First-principles data

Task: estimate the HSE result for an O vacancy in the near-interface region of crystalline monoclinic ZrO2(001) on amorphous SiO2 (z = 1.9 Å into a-SiO2 (z = 0 at interface 2), bonding neighbors: 2 Si) (remark: one site in one model; a metastable level; this method missed its lab check).
Answer: trap level E_t(+1/0) above E_V of monoclinic ZrO2 1.16 eV, E_CBM(monoclinic ZrO2) − ε(+1/0) 4.05 eV, +1/0 trap level above the valence band edge of amorphous SiO2 1.78 eV and separation between the amorphous SiO2 conduction-band edge and the +1/0 trap level, E_C − E_t 5.70 eV